DFT results

At the vdW-DF-C09 level, Sc4In3N7 in I4mm (remark: doubtful: the gap is so narrow that the bands may be inverted) shows an electron effective mass m* of 0.25 m₀. According to DFT (PBEsol), AgInOS in P21/c (remark: doubtful: the gap is so narrow that the bands may be inverted) has an electron effective mass m* of 0.28 m₀. According to AM05, MgPb4SSe4 in I4/m (pressure: 3 GPa) has an electron effective mass m* of 0.20 m₀. According to PBEsol+D3(BJ), CClP in I4mm (pressure: 1.5 GPa) has an electron effective mass m* of 0.82 m₀. According to DFT (r2SCAN), KVCl6 in F-43m (remark: doubtful) has an electron effective mass m* of 1.90 m₀. According to DFT (PBEsol), KAlO2 in Pbca (-0.8% biaxial strain in the (001) plane) has an electron effective mass m* of 0.42 m₀. At the DFT (LDA) level, YOI in R-3m (+1.2% biaxial strain in the (0001) plane) shows an electron effective mass m* of 1.28 m₀. At the DFT (r2SCAN) level, CdHg3Mg4S2Se6 in Cm (+1% [010] uniaxial strain) shows an electron effective mass m* of 0.11 m₀. According to mTASK, Kr in Im-3m has an electron effective mass m* of 0.54 m₀. When Kr (solid, Fm-3m) is measured, the electron mass is 0.5 m_e (from Wannier series of methyl iodide impurity, impurity absorption spectra). At the GAM level, C22H24S2 in P-1 (remark: doubtful) shows an electron effective mass m* of 4.67 m₀. According to TASK, perovskite TlMnF3 (+2% [001] uniaxial strain) has an electron effective mass m* of 0.51 m₀. At the rev-vdW-DF2 level, PbH3Br in Cmc21 shows an electron effective mass m* of 0.37 m₀. At the DFT (r2SCAN) level, Sr3AsClBr2 in P4/mmm ((001) biaxial strain, ε = +0.5%) shows an electron effective mass m* of 0.41 m₀. At the mTASK level, HgTlN3O6 in R3 shows an electron effective mass m* of 0.40 m₀. At the DFT (PBEsol) level, AsF3 in P63/mmc shows an electron effective mass m* of 2.12 m₀. According to SOGGA, C6H8Cl2N2Ni in P2/c has an electron effective mass m* of 2.13 m₀.